Computed values

r2SCAN predicts that O3-ScNaO2 [R-3m, No. 166] has a volumetric mass density of 3.57 g/cc, an energy above the convex hull of competing phases of -195 meV atom⁻¹ and a cohesive energy of the solid of 5.81 eV atom⁻¹.
r2SCAN gives antiperovskite AlCe3N a volumetric mass density of 6.47 g/cc, an energy above the convex hull of competing phases of -27 meV atom⁻¹, a cohesive energy of the solid of 4.94 eV atom⁻¹ and a DOS at EF of 1.15 per eV per atom.